DFT results

Calculations on the ligand transfer F* + AlCl(CH3)2 → Cl* + AlF(CH3)2, which hands Cl to a top Si atom (originally bonded to 3 O and 1 F) on α-cristobalite SiO2(101) with 4.9 F per nm² (1.63 nm² cell) with r2SCAN+rVV10 (remark: this method missed its lab check on barriers; a higher saddle may lie on the way; the by-product is still bonded; the saddle covers only part of the step) yield an ETS − E_products(ads) of 0.18 eV. Calculations on the reaction O-H* + Hf(NMe2)4 → O-Hf(NMe2)3* + HNMe2 (Hf(NMe2)4 = tetrakis(dimethylamido)hafnium) at a full inhibitor layer of trimethoxy(propyl)silane (bound by Si(nPr)(OMe)3 + H* → SiC5H13O2* + CH4O; 2.5 per nm²), less one molecule per cell, on amorphous HfO2 with 6.7 OH per nm² (1.19 nm² cell, gas at 10 Pa) with transition-state theory on r2SCAN+rVV10 (remark: not checked against measurements; from a constrained structure, not a true saddle; one patch of a glass that a learned potential made; the top may be a constrained point on the way into the layer; with estimated vibrations) yield an activation energy for reaction out of the adsorbed state from the Arrhenius equation at 250 °C of 0.82 eV, a lg(A/s⁻¹) for the forward reaction of the adsorbed reactant, T = 250 °C of 7.5, a common logarithm of the forward reaction rate coefficient (per second, from the adsorbed state) at 250 °C of -0.4, a log kb (base 10, backward reaction, s⁻¹) at 250 °C of 6.4 and a lg of the reactive collision probability at the surface at 250 °C of -11.6.